Simulation summary

r²SCAN predicts that Y4SnN3 (P6_3/mmc) has a net magnetic moment of 0.0 μB per atom.

r²SCAN gives the (1-21) surface of Ag8InGa7Se8S8 (P1) a surface energy of 0.4 J/m².

r²SCAN predicts that a dilute P solute in ZrSi2-type HfSi2 has a heat of solution of P of 0.02 eV, a heat of solution of P at saturation of 1.18 eV, a change of volume by one atom of P of -1.3 Å³ and an excess of the heat at saturation over that from the element of 1.16 eV.

revTPSS predicts that Y3Ni19B10 (C2/m) has a net magnetic moment of 0.0 μB per atom.

G0W0@r2SCAN, before the exciton predicts that K2HfF6 (Fm-3m) has a calculated band gap by G0W0, before the exciton of 11.71 eV.

r2SCAN+rVV10 predicts that NdBiO2Cl2 (P4mm) (remark: with most of the surface rearranged) has an elongation of the equilibrium shape of 1.

r2SCAN+U gives an O(i) center in La18Ni12O41 (Cm) a binding energy of one added O atom of 1.61 eV, a volume that one added O atom takes up of -6.5 Å³, a change of the cell's net moment with one O atom added of 0.00 μB and a size of the change of volume on adding one O atom of 6.5 Å³.

r2SCAN+rVV10 gives the (011) Cu2GeTe3 surface (Imm2) a surface energy of 0.5 J/m².

r2SCAN+rVV10 gives Ga3Ru(NO2)4(NO3)16 (C2) (remark: the magnetic order is undecided) a largest atomic moment of 0.64 μB, a magnetisation of 0.01 T and a lead of parallel spins over the best other order of 0.0 meV per magnetic atom.

r²SCAN predicts that interstitial Ne in Rh7B3 (P63mc) has a binding energy of one added Ne atom of -5.76 eV, a volume that one added Ne atom takes up of 15.3 Å³ and a change of the cell's net moment with one Ne atom added of 0.00 μB.

r2SCAN+rVV10 gives the (102) Ga4GeAs2Te surface (I-42m) an ionization potential of 5.0 eV.

r2SCAN+U predicts that Ca2NiWO6 (P21/c) has a density of 6.05 g/cm³ and an energy above competing phases of -3 meV/atom.